Compound; Symmetry; Case; Method; Volume per atom [Å^3/atom]
LiBiCr4O8; I-4m2; +3.6% uniaxial strain along [100]; DFT (PBEsol); 11